Computed values

* TiMnFe4 in F-43m: phonons alone in PBEsol, with the spins held in order, at 300 K phonon-limited mean free path of electrons at 300 K 5.6 nm, phonon-limited resistivity at 300 K 22.34 μΩ cm
* B2 ScZn in Pm-3m: r2SCAN phonon-limited resistivity at 300 K along the best direction in r2SCAN, with any correction for spin-orbit coupling 20.49 μΩ cm
* BaLaAlO4 in P212121: HSE06 lattice thermal conductivity along a at 300 K by the Boltzmann equation in HSE06 1.98 W/(m K), lattice thermal conductivity along b at 300 K by the Boltzmann equation in HSE06 1.91 W/(m K), lattice thermal conductivity along c at 300 K by the Boltzmann equation in HSE06 2.01 W/(m K), free path beyond which half of the heat is carried at 300 K by the Boltzmann equation in HSE06 22.0 nm, mean lattice thermal conductivity with one isotope of each element at 300 K by the Boltzmann equation in HSE06 1.97 W/(m K), share of the heat-carrying phonons' scattering that is by four-phonon collisions at 300 K by the Boltzmann equation in HSE06 7.1 %
* Y3Ge4 in Cmcm: r2SCAN net magnetic moment 0.00 μB per atom